{"formula": "SrMgAu₂Ga₂", "sg": "#164", "case": "substitutional Sn impurity at the Mg site, 1/9 substitution", "xc": "N12", "DOS near E_F (about ±0.4 eV) [states/eV per atom]": 0.409}
{"formula": "TaWV₂S₈", "sg": "#187", "case": "neutral H interstitial, supercell size: 36 atoms, reference: pure elements", "xc": "PET-OMat-S (machine-learned potential)", "remark": "doubtful: it includes the strain energy of another functional's geometry", "energy of formation [eV]": -0.02}
{"formula": "Zr₃Ti₅Co₂Ag₆", "sg": "#107", "xc": "GGA-PBEsol", "remark": "doubtful: it relaxed to a cell whose proportions differ from the given one's by over 8%", "DOS near E_F (about ±0.4 eV) [states/eV per atom]": 1.143, "spin polarization near the Fermi level [%]": 2.10, "highest spin moment of any atom [Bohr magnetons]": 0.460, "mixing energy relative to Ti₄CoAg₃ and Zr₄CoAg₃ in the P4/mmm structure [meV/atom]": -2.087}
{"formula": "RuWO₅", "sg": "#51", "case": "neutral vacancy on the O sublattice (next to 2 O, 1 Ru and 2 W), supercell of 28 atoms", "xc": "HSE06 hybrid DFT", "DOS near E_F (about ±0.4 eV) [states/eV per atom]": 0.136}
{"formula": "SrIrRh₂Ga₄", "sg": "#166", "case": "substitutional Na impurity at the Sr site, 1/4 substitution", "xc": "HSE06 hybrid DFT", "DOS near E_F (about ±0.4 eV) [states/eV per atom]": 0.259}
{"formula": "Y₃ScO₆", "sg": "#148", "case": "substitutional In impurity at the Y site, 1/12 substitution", "xc": "HLE16", "computed width of the largest electronic gap close to E_F [eV]": 4.770, "computed energy of the lowest unoccupied state relative to the highest occupied state [eV]": 4.770}
{"formula": "Ag3Cu7", "sg": "P4mm", "case": "(110) surface, 3.9 Å film", "xc": "DFT-LDA", "remark": "doubtful", "DOS near E_F (about ±0.2 eV) [states/eV per atom]": 0.271}
{"formula": "TiAuAl2", "sg": "P4/mmm", "xc": "AM05+SOC", "remark": "doubtful: it includes the strain energy of another functional's geometry", "ΔE_f [eV atom⁻¹]": -0.55}